Simulation summary

Formula; Symmetry; Theory; K0 [GPa]
BaSb2Te4; R-3m, no. 166; rVV10; 34
AlNbMo4; P-3m1, no. 164; HSEsol; 238
MgHfZrPd; P4mm, no. 99; PBEsol; 94
In3Ga2AlSb6; P3m1, no. 156; PET-MAD-S 1.6 (machine-learned potential); 46
BaFe2C2; I4/mmm, no. 139; SOGGA; 134
Ta2SiC; P6_3/mmc, no. 194; MACE-MPA-0 (machine-learned potential); 239
AuCoSe2; P6_3/mmc, no. 194; PBEsol; 99
InGaAlN3; P6_3mc, no. 186; PBEsol; 169
MgY3O; Pm-3m, no. 221; HSE06; 73
SrGeSO6; P312, no. 149; PBEsol; 128
PtAu2In; I-4m2, no. 119; SevenNet-0 (machine-learned potential); 148
Ga2AlPSb2; Imm2, no. 44; PBEsol; 62